DFT results

Within MS-B86bl, a neutral missing S atom (VS) (next to 1 Co and 3 Ni) in tetragonal FeCoNi4S8 (iron cobalt nickel sulfide) (space group I-4m2) (28-atom simulation cell) is found to have a DOS near EF (about ±0.4 eV) of 0.589 states/eV per atom.

Within HSE06, ScTi2InC (space group P2/m) is found to have a DOS near EF (about ±0.4 eV) of 0.476 states/eV per atom.

Within OFR2, tetragonal Ba2Pd3AgSb4 (barium palladium silver antimonide) (space group P-4m2) is found to have a DOS near EF (about ±0.4 eV) of 0.457 states/eV per atom.

Within AM05, a neutral missing Si atom (VSi) (site 5 of 5) in gamma-Ni31Si12 (43-atom simulation cell) is found to have a DOS near EF (about ±0.4 eV) of 0.754 states/eV per atom.

Within PBEsol, a neutral missing Ti atom (VTi) in tetragonal Ca-Ti-Ga compound CaTi2Ga4 (space group I4/mmm) (28-atom simulation cell) is found to have a DOS near EF (about ±0.4 eV) of 0.773 states/eV per atom.

Within optB88-vdW, Pd-site Ni (NiPd) in tetragonal Zr-Pd-In compound ZrPdIn5 (space group P4/mmm) (16.7% Ni-doped) is found to have a DOS near EF (about ±0.4 eV) of 0.501 states/eV per atom.

Au-site Ni (NiAu) in tetragonal Mg-Au-Sn compound Mg2AuSn (space group P4/mmm) (1/8 substitution) was studied in r2SCAN+rVV10 (remark: doubtful), where its DOS near EF (about ±0.4 eV) equals 0.308 states/eV per atom.

Within HSE06, Pd2AuCu3 (space group P4/mmm) is found to have a DOS near EF (about ±0.4 eV) of 0.180 states/eV per atom.